crystal; system; functional; remark; binding energy (positive if bound) relative to 2 separate atoms of interstitial F 5.1 Å into the amorphous InGaZnO4 (Fermi level at the VBM of amorphous InGaZnO4) [eV]; binding energy (positive if bound) relative to 2 separate atoms of interstitial F 5.1 Å into the amorphous InGaZnO4 (Fermi level at mid-gap of amorphous InGaZnO4) [eV]
defect complex V_O + 2 F near the heterointerface of an amorphous SiO2 film on amorphous InGaZnO4; 2.2 Å into the amorphous InGaZnO4 from interface 2; HSE06; "one site in one model; the defect moves or rebonds away from this site; an unsure charge correction; a lower structure may be missing; not checked against measurements"; 2.21; 2.21